Calculations on Al on Ga's site next to Be on Ga's site in wurtzite GaN [P63mc] (charge 0, spin 1/2, about Cs symmetry, nucleus: Ga with 4 N at 1.93 to 1.95 Å, 1.94 Å from the atom with the most spin, mean of 2 alike) with r2SCAN on HSE06 geometries yield a quadrupole coupling eQVzz/h of ⁶⁹Ga of 13.7 MHz and a net spin on the atom (in its Voronoi cell) of -0.007 electrons. Calculations on the Fe_{Ga}-C_{O} associate in beta-gallium sesquioxide (charge +1, spin 2, on the Ga site with 6 O at a mean 2.00 Å and the O site with 3 Ga at a mean 1.87 Å, about Cs symmetry, nucleus: Ga with 3 O at 1.83 to 1.90 Å and 1 C at 1.99 Å, 3.32 Å from the atom with the most spin, mean of 2 alike) with PBEsol on HSE06 geometries (remark: may be spin-contaminated) yield a quadrupole coupling eQVzz/h of ⁶⁹Ga of -28.0 MHz and a net spin on the atom (in its Voronoi cell) of 0.009 electrons. With r2SCAN on HSE06 geometries, we obtain for Ga on Si's site next to Mg on Si's site in alpha-quartz SiO2 [P3221] (charge 0, spin 1/2, about C1 symmetry, nucleus: Ga with 4 O at 1.74 to 2.21 Å, part of the defect, 3.55 Å from the atom with the most spin) a quadrupole coupling eQVzz/h of ⁶⁹Ga of 70.3 MHz and a net spin on the atom (in its Voronoi cell) of 0.000 electrons. Calculations on the point defect Re_{Ga} in indium gallium zinc oxide [P2/m] (Ga and Zn ordered in rows, charge +2, spin 1, about Cs symmetry, nucleus: Ga with 4 O at 1.85 to 1.91 Å, 3.26 Å from the atom with the most spin) with PBEsol on HSE06 geometries yield a quadrupole coupling eQVzz/h of ⁶⁹Ga of 11.5 MHz and a net spin on the atom (in its Voronoi cell) of 0.013 electrons. Calculations on a vanadium-on-Si substitution paired with a Ga-on-Si substitution in 4H-carborundum [P63mc] (4H polytype, charge -1, spin 1/2, on the hexagonal site of Si and the quasi-cubic site of Si, about Cs symmetry, nucleus: Ga with 4 C at 1.99 to 2.02 Å, part of the defect, 3.08 Å from the atom with the most spin) with DD-PBE0 on HSE06 geometries yield a quadrupole coupling eQVzz/h of ⁶⁹Ga of 12.3 MHz and a net spin on the atom (in its Voronoi cell) of -0.003 electrons. Calculations on the Ga_{Hf}-Al_{Hf} associate in hafnium zirconate [Pc] (polar orthorhombic phase, Hf and Zr in alternate (001) planes, charge -1, spin 1/2, about C1 symmetry, nucleus: Ga with 4 O at 1.90 to 1.96 Å, part of the defect, 2.76 Å from the atom with the most spin) with HSE (remark: this charge is never the stable one) yield a quadrupole coupling eQVzz/h of ⁶⁹Ga of 23.8 MHz, a field-gradient asymmetry η of 0.23, a net spin on the atom (in its Voronoi cell) of -0.001 electrons, a net s spin on the atom (in its PAW sphere) of -0.001 electrons and a net p spin on the atom (in its PAW sphere) of -0.001 electrons.